amorphous H50N18Si17C15 at 1.943 g/cm³ | r2SCAN+rVV10 (remark: a learned potential made the glass) | phonon heat capacity C_v(500 K) in the harmonic approximation: 1.53 J/g·K | phonon heat capacity C_v(600 K) in the harmonic approximation: 1.68 J/g·K
a-FeSiB (atomic ratio Fe:Si:B = 61:15:24) | r2SCAN meta-GGA (remark: a learned potential made the glass) | phonon heat capacity C_v(100 K) in the harmonic approximation: 0.232 J/g·K | phonon heat capacity C_v(150 K) in the harmonic approximation: 0.347 J/g·K | phonon heat capacity C_v(200 K) in the harmonic approximation: 0.422 J/g·K | phonon heat capacity C_v(250 K) in the harmonic approximation: 0.472 J/g·K | phonon heat capacity C_v(300 K) in the harmonic approximation: 0.505 J/g·K | phonon heat capacity C_v(400 K) in the harmonic approximation: 0.545 J/g·K
a-NiCoTa (atomic ratio Ni:Co:Ta = 55:34:11) | r2SCAN meta-GGA (remark: a learned potential made the glass; some cells are partly ordered) | phonon heat capacity C_v(500 K) in the harmonic approximation: 0.334 J/g·K | phonon heat capacity C_v(600 K) in the harmonic approximation: 0.337 J/g·K
non-crystalline SiB0.5C3.562N1.188 (2.788 g/cc) | r2SCAN+rVV10 (remark: a learned potential made the glass; the alloy has partly unmixed) | phonon heat capacity C_v(100 K) in the harmonic approximation: 0.138 J/g·K | phonon heat capacity C_v(150 K) in the harmonic approximation: 0.290 J/g·K | phonon heat capacity C_v(200 K) in the harmonic approximation: 0.449 J/g·K | phonon heat capacity C_v(250 K) in the harmonic approximation: 0.601 J/g·K | phonon heat capacity C_v(300 K) in the harmonic approximation: 0.740 J/g·K | phonon heat capacity C_v(400 K) in the harmonic approximation: 0.968 J/g·K